{"formula": "PbNiF6", "sg": "No. 148", "case": "(01-12) slab, outermost layer F, subsurface 2 F", "xc": "r2SCAN+U", "displacement of surface fluorine atoms away from the middle of the slab [angstrom]": 0.00}